[r2SCAN] C DB backed by three Si atoms near the interface of SiO2 with the polar faces of 4H-SiC, interface model 3, 0.7 Å into the 4H-SiC from interface 2, the C face, (000-1), of 4H-SiC against SiO2, total charge +1, reaction: C-H → bare C + H in a nearby bond (remark: one path at one site in one model; the bonds that change differ from those named; the same calculation in HSE06 missed its lab check): energy of the transition state relative to the neutral passivated site alone and a hole at the valence edge of 4H-SiC = 3.49 eV
[r²SCAN+rVV10] a 6-atom Zn cluster on bare InP(110), lowest flat-lying form (remark: the flat form isn't level): closest Zn···Zn contact within the cluster = 2.33 Å, distance to the nearest surface P atom = 2.29 Å, cluster net charge from Bader analysis = 1.24 e, μ_spin(cluster), Hirshfeld = 0.0 Bohr magnetons, cluster–support adhesion energy, E_adh (gas-phase cluster fixed in the adsorbed geometry as reference, positive for binding) = 6.48 eV